Computed values

gaseous GaMe3(OH2)⁺ (doublet, cation of: aquatrimethylgallium) was studied in ωB97X-D3(BJ), where its largest C-Ga-O angle equals 101 degrees.